At the ωB97M-V//ωB97X-D3(BJ) level, the entrance-channel complex of the gas-phase WCl5 + Si(OH)2(OSiH3)2 → W(OSi(OH)(OSiH3)2)Cl4 + HCl reaction (doublet; second reactant: a molecular model of a geminal silanol; surface modeled: silica) (remark: not checked against measurements; strong spin-orbit coupling is left out) shows a relative enthalpy at 298 K (vs. separated reactants) of -87.9 kJ mol⁻¹.

At the PBE0-D3(BJ)//ωB97X-D3(BJ) level, the WF6···Si(NH2)3 reactant complex on the gas-phase pathway to WF5 + SiF(NH2)3 (doublet; second reactant: a molecular model of a K centre, which is a threefold Si with an unpaired electron; surface modeled: silicon nitride) (remark: not checked against measurements; strong spin-orbit coupling is left out) shows a relative enthalpy at 298 K (vs. separated reactants) of -11.7 kJ mol⁻¹.

At the ωB97M-V//ωB97X-D3(BJ) level, the product complex of the gas-phase ligand exchange TiI4 + AlCl3 → TiClI3 + AlCl2I (singlet) (remark: not checked against measurements) shows a relative enthalpy at 298 K (vs. separated reactants) of -53.0 kJ mol⁻¹.

According to ωB97M-V//ωB97X-D3(BJ), the product complex of the gas-phase protolysis Rh(C2H4)2(acac) + CH3OH → Rh(C2H4)2(CH3O) + Hacac (singlet; Hacac: acetylacetone (enol), acac: acetylacetonate) (remark: not checked against measurements) has a relative enthalpy at 298 K (vs. separated reactants) of 58.9 kJ mol⁻¹.

At the PW6B95-D3(BJ)//ωB97X-D3(BJ) level, the reactant complex of the gas-phase abstraction Ni(EtCp)2 + H → Ni(cyclo[C(CH2CH2)CHCHCHCH])(EtCp) + H2 (doublet) (remark: not checked against measurements) shows a relative enthalpy at 298 K (vs. separated reactants) of -73.9 kJ mol⁻¹.

According to ωB97M-V//ωB97X-D3(BJ), the reactant complex of the gas-phase oxidative addition Ir(C2H4)(acac) + HCl → IrH(C2H4)(acac)Cl (singlet; acac: acetylacetonate) (remark: not checked against measurements) has a relative enthalpy at 298 K (vs. separated reactants) of -91.4 kJ mol⁻¹.

At the PBE0-D3(BJ)//ωB97X-D3(BJ) level, the entrance-channel complex of the gas-phase RuF5 + SiH2Cl2 → RuClF4 + SiH2ClF exchange reaction (quartet) (remark: not checked against measurements) shows a relative enthalpy at 298 K (vs. separated reactants) of -81.2 kJ mol⁻¹.

At the PBE0-D3(BJ)//ωB97X-D3(BJ) level, the Si(CH3)3(OCH3)···Si(O)(OSiH3)3 reactant complex on the gas-phase pathway to Si(CH3)3(OCH2) + Si(OH)(OSiH3)3 (doublet; second reactant: a molecular model of a non-bridging oxygen, which is an Si-O radical; surface modeled: silica) (remark: not checked against measurements) shows a relative enthalpy at 298 K (vs. separated reactants) of -39.5 kJ mol⁻¹.